Simulation summary

r2SCAN+rVV10 shifted to the HSE06 gap predicts that Tl2CeS2Br2 (I4/mmm) has a RI (long-wavelength limit) of 2.44, an electronic part of the relative permittivity (ε_el) of 5.94, a refractive index n (λ = 589 nm) of 2.69, an optical anisotropy Δn in the long-wavelength limit of 0.184, a Δn(589 nm) of 0.055 and a photon energy hν at the 1 per micron onset of direct absorption of 1.68 eV.
r2SCAN shifted to the HSE06 gap predicts that CaMg5S6 (C2/m) has a RI (long-wavelength limit) of 2.23, an electronic part of the relative permittivity (ε_el) of 4.96, a refractive index n (λ = 589 nm) of 2.30, an optical anisotropy Δn in the long-wavelength limit of 0.001, a Δn(589 nm) of 0.002 and a V_d of 24.
In the lab, BN (F-43m) shows a refractive index of 2.117 (cubic (zincblende), at 589 nm, 300 K) and an electronic permittivity of 4.46 (zincblende, 300 K). r2SCAN shifted to the HSE06 gap gives zinc-blende BN a RI (long-wavelength limit) of 2.05, an electronic part of the relative permittivity (ε_el) of 4.19, a refractive index n (λ = 589 nm) of 2.06, a V_d of 94, a photon energy hν at the 1 per micron onset of direct absorption of 10.59 eV and a computed absorption threshold measured from the band-gap energy of 4.80 eV.
When Li3N (P6/mmm) is measured, the refractive index is 2.12 (at 589 nm). r2SCAN shifted to the HSE06 gap predicts that β-Li3N (P63/mmc) has a RI (long-wavelength limit) of 2.13, an electronic part of the relative permittivity (ε_el) of 4.53, a refractive index n (λ = 589 nm) of 2.24, an optical anisotropy Δn in the long-wavelength limit of 0.132, a Δn(589 nm) of 0.175 and a photon energy hν at the 1 per micron onset of direct absorption of 3.34 eV.
r2SCAN+rVV10 shifted to the HSE06 gap predicts that CoOs(NH3)6(SCN)6 (P-1) has a RI (long-wavelength limit) of 1.98, an electronic part of the relative permittivity (ε_el) of 3.94, a refractive index n (λ = 589 nm) of 2.08, an optical anisotropy Δn in the long-wavelength limit of 0.264, a Δn(589 nm) of 0.323 and a photon energy hν at the 1 per micron onset of direct absorption of 1.62 eV.
r2SCAN+rVV10 shifted to the HSE06 gap gives TlUSeS2 (Pmmn) a RI (long-wavelength limit) of 3.85, an electronic part of the relative permittivity (ε_el) of 14.8, a refractive index n (λ = 589 nm) of 3.60, an optical anisotropy Δn in the long-wavelength limit of 0.574, a Δn(589 nm) of 0.488 and a photon energy hν at the 1 per micron onset of direct absorption of 0.53 eV.
r2SCAN shifted to the HSE06 gap predicts that KLiAgPS4 (I-4) has a RI (long-wavelength limit) of 2.15, an electronic part of the relative permittivity (ε_el) of 4.61, a refractive index n (λ = 589 nm) of 2.23, an optical anisotropy Δn in the long-wavelength limit of 0.072, a Δn(589 nm) of 0.079 and a V_d of 19.
r2SCAN+U+rVV10 shifted to the HSE06 gap predicts that Tl2InCrCl6 (R-3) has a RI (long-wavelength limit) of 2.20, an electronic part of the relative permittivity (ε_el) of 4.82, a refractive index n (λ = 589 nm) of 2.49, an optical anisotropy Δn in the long-wavelength limit of 0.037, a Δn(589 nm) of 0.120 and a photon energy hν at the 1 per micron onset of direct absorption of 2.39 eV.
r2SCAN+U shifted to the HSE06 gap gives Ba2FeScO6 (Fm-3m) a RI (long-wavelength limit) of 2.54, an electronic part of the relative permittivity (ε_el) of 6.46, a refractive index n (λ = 589 nm) of 2.96, a photon energy hν at the 1 per micron onset of direct absorption of 2.32 eV, a computed absorption threshold measured from the band-gap energy of 0.16 eV and a photon energy hν at the 10 per micron onset of direct absorption of 2.46 eV.
r2SCAN shifted to the HSE06 gap gives Tb2Ti2O5S2 (I4/mmm) a RI (long-wavelength limit) of 2.38, an electronic part of the relative permittivity (ε_el) of 5.68, a refractive index n (λ = 589 nm) of 2.51, an optical anisotropy Δn in the long-wavelength limit of 0.041, a Δn(589 nm) of 0.059 and a photon energy hν at the 1 per micron onset of direct absorption of 2.77 eV.
r2SCAN shifted to the HSE06 gap gives K5Tl3O (Cmcm) a RI (long-wavelength limit) of 3.87, an electronic part of the relative permittivity (ε_el) of 15.0, a refractive index n (λ = 589 nm) of 2.67, an optical anisotropy Δn in the long-wavelength limit of 1.005, a Δn(589 nm) of 1.300 and a photon energy hν at the 1 per micron onset of direct absorption of 0.71 eV.
r2SCAN+U shifted to the HSE06 gap gives Y2MgNiO6 (P2_1/c) a RI (long-wavelength limit) of 2.31, an electronic part of the relative permittivity (ε_el) of 5.33, a refractive index n (λ = 589 nm) of 2.48, an optical anisotropy Δn in the long-wavelength limit of 0.041, a Δn(589 nm) of 0.051 and a V_d of 8.8.
r2SCAN+rVV10 shifted to the HSE06 gap predicts that C15H13FN2S (P-1) has a RI (long-wavelength limit) of 1.86, an electronic part of the relative permittivity (ε_el) of 3.47, a refractive index n (λ = 589 nm) of 1.94, an optical anisotropy Δn in the long-wavelength limit of 0.490, a Δn(589 nm) of 0.589 and a V_d of 15.
r2SCAN shifted to the HSE06 gap gives BaCm(CO3)2F (R-3m) a RI (long-wavelength limit) of 1.73, an electronic part of the relative permittivity (ε_el) of 2.99, a refractive index n (λ = 589 nm) of 1.74, an optical anisotropy Δn in the long-wavelength limit of 0.131, a Δn(589 nm) of 0.138 and a V_d of 69.
r2SCAN shifted to the HSE06 gap with spin–orbit coupling gives BiAlTeO6 (P312) a RI (long-wavelength limit) of 2.05, an electronic part of the relative permittivity (ε_el) of 4.19, a refractive index n (λ = 589 nm) of 2.13, an optical anisotropy Δn in the long-wavelength limit of 0.025, a Δn(589 nm) of 0.034 and a V_d of 17.
r2SCAN shifted to the HSE06 gap with spin–orbit coupling predicts that K4TlBr5 (I4/m) has a RI (long-wavelength limit) of 1.75, an electronic part of the relative permittivity (ε_el) of 3.06, a refractive index n (λ = 589 nm) of 1.80, an optical anisotropy Δn in the long-wavelength limit of 0.030, a Δn(589 nm) of 0.046 and a V_d of 20.
r2SCAN+U shifted to the HSE06 gap gives K2NaCeCl6 (P2_1/c) a RI (long-wavelength limit) of 1.56, an electronic part of the relative permittivity (ε_el) of 2.44, a refractive index n (λ = 589 nm) of 1.57, an optical anisotropy Δn in the long-wavelength limit of 0.004, a Δn(589 nm) of 0.004 and a V_d of 62.
r2SCAN+U shifted to the HSE06 gap gives CrSbO4 (P2_1/c) a RI (long-wavelength limit) of 2.05, an electronic part of the relative permittivity (ε_el) of 4.21, a refractive index n (λ = 589 nm) of 2.10, an optical anisotropy Δn in the long-wavelength limit of 0.143, a Δn(589 nm) of 0.151 and a V_d of 31.
r2SCAN+rVV10 shifted to the HSE06 gap predicts that C8H20AlN3 (P-1) has a RI (long-wavelength limit) of 1.62, an electronic part of the relative permittivity (ε_el) of 2.61, a refractive index n (λ = 589 nm) of 1.63, an optical anisotropy Δn in the long-wavelength limit of 0.010, a Δn(589 nm) of 0.012 and a V_d of 55.
r2SCAN shifted to the HSE06 gap gives BaSrCaMgSi2O8 (P3m1) a RI (long-wavelength limit) of 1.75, an electronic part of the relative permittivity (ε_el) of 3.06, a refractive index n (λ = 589 nm) of 1.77, an optical anisotropy Δn in the long-wavelength limit of 0.039, a Δn(589 nm) of 0.040 and a V_d of 59.
r2SCAN+U shifted to the HSE06 gap gives Li4Co3MnO8 (P-1) a RI (long-wavelength limit) of 2.17, an electronic part of the relative permittivity (ε_el) of 4.72, a refractive index n (λ = 589 nm) of 2.25, an optical anisotropy Δn in the long-wavelength limit of 0.209, a Δn(589 nm) of 0.237 and a V_d of 19.
r2SCAN+rVV10 shifted to the HSE06 gap gives C14H13N5O5S (P-1) a RI (long-wavelength limit) of 1.78, an electronic part of the relative permittivity (ε_el) of 3.16, a refractive index n (λ = 589 nm) of 1.82, an optical anisotropy Δn in the long-wavelength limit of 0.387, a Δn(589 nm) of 0.438 and a V_d of 23.
r2SCAN+rVV10 shifted to the HSE06 gap gives Sc2Te3 (P-31c) a RI (long-wavelength limit) of 3.32, an electronic part of the relative permittivity (ε_el) of 11.0, a refractive index n (λ = 589 nm) of 3.85, an optical anisotropy Δn in the long-wavelength limit of 0.012, a Δn(589 nm) of 1.324 and a photon energy hν at the 1 per micron onset of direct absorption of 1.12 eV.
r2SCAN+rVV10 shifted to the HSE06 gap predicts that Cs2ThBr4F2 (C2/m) has a RI (long-wavelength limit) of 1.73, an electronic part of the relative permittivity (ε_el) of 2.98, a refractive index n (λ = 589 nm) of 1.76, an optical anisotropy Δn in the long-wavelength limit of 0.099, a Δn(589 nm) of 0.111 and a V_d of 37.
r2SCAN+U shifted to the HSE06 gap gives KCrAs2O7 (P-1) a RI (long-wavelength limit) of 1.75, an electronic part of the relative permittivity (ε_el) of 3.05, a refractive index n (λ = 589 nm) of 1.77, an optical anisotropy Δn in the long-wavelength limit of 0.035, a Δn(589 nm) of 0.037 and a V_d of 42.
When PCl5 (tetragonal, P4/n) is measured, the refractive index is 1.674 (single crystal, at 589 nm, in the basal plane). r2SCAN+rVV10 shifted to the HSE06 gap predicts that PCl5 (C2/m) has a RI (long-wavelength limit) of 1.90, an electronic part of the relative permittivity (ε_el) of 3.61, a refractive index n (λ = 589 nm) of 1.97, an optical anisotropy Δn in the long-wavelength limit of 0.098, a Δn(589 nm) of 0.137 and a V_d of 15.
r2SCAN shifted to the HSE06 gap gives TiSn3O8 (Immm) a RI (long-wavelength limit) of 2.05, an electronic part of the relative permittivity (ε_el) of 4.19, a refractive index n (λ = 589 nm) of 2.10, an optical anisotropy Δn in the long-wavelength limit of 0.134, a Δn(589 nm) of 0.142 and a V_d of 27.
r2SCAN+U shifted to the HSE06 gap gives MnTaO5 (Pnma) a RI (long-wavelength limit) of 2.17, an electronic part of the relative permittivity (ε_el) of 4.73, a refractive index n (λ = 589 nm) of 2.32, an optical anisotropy Δn in the long-wavelength limit of 0.055, a Δn(589 nm) of 0.079 and a V_d of 8.7.
r2SCAN+rVV10 shifted to the HSE06 gap gives CsBePuSe3 (P21/m) a RI (long-wavelength limit) of 2.19, an electronic part of the relative permittivity (ε_el) of 4.79, a refractive index n (λ = 589 nm) of 2.41, an optical anisotropy Δn in the long-wavelength limit of 0.227, a Δn(589 nm) of 0.499 and a photon energy hν at the 1 per micron onset of direct absorption of 2.16 eV.
r2SCAN+rVV10 shifted to the HSE06 gap gives TlCeI4 (C2/m) a RI (long-wavelength limit) of 1.99, an electronic part of the relative permittivity (ε_el) of 3.96, a refractive index n (λ = 589 nm) of 2.05, an optical anisotropy Δn in the long-wavelength limit of 0.090, a Δn(589 nm) of 0.104 and a V_d of 23.
r2SCAN+rVV10 shifted to the HSE06 gap predicts that La4N2TeSe2 (C2/m) has a RI (long-wavelength limit) of 2.59, an electronic part of the relative permittivity (ε_el) of 6.69, a refractive index n (λ = 589 nm) of 2.87, an optical anisotropy Δn in the long-wavelength limit of 0.058, a Δn(589 nm) of 0.118 and a photon energy hν at the 1 per micron onset of direct absorption of 1.92 eV.
r2SCAN shifted to the HSE06 gap gives LaAlF6 (Fm-3m) a RI (long-wavelength limit) of 1.36, an electronic part of the relative permittivity (ε_el) of 1.85, a refractive index n (λ = 589 nm) of 1.37, a V_d of 110, a photon energy hν at the 1 per micron onset of direct absorption of 9.40 eV and a computed absorption threshold measured from the band-gap energy of 0.14 eV.